Computed values

Q: What does transition-state theory on rev-vdW-DF2//r2SCAN+rVV10 give for the reaction Cl* + H* → HCl(g) (recombinative desorption) at the two atoms of one dimer (Ge-Cl and Ge-H) on otherwise H-covered Ge(001)-2×1 with its in-plane lattice constant strained by −1.5% (2.48 nm² slab cell) (remark: r2SCAN+rVV10 missed its lab check on barriers; the products lie above the transition state)?
A: The common logarithm of the reaction rate constant over the barrier (s⁻¹) at T = 300 °C is 0.5, the common logarithm of the reaction rate constant over the barrier (s⁻¹) at T = 400 °C is 2.4 and the common logarithm of the reaction rate constant over the barrier (s⁻¹) at T = 500 °C is 3.8.

Task: estimate the PBE0-D3(BJ)//ωB97X-D3(BJ) result for GeCl2(PH3) → GeCl(PH3) + Cl (gas phase) (remark: not checked against measurements).
Answer: energy required to break the bond at T = 0 K 3.88 eV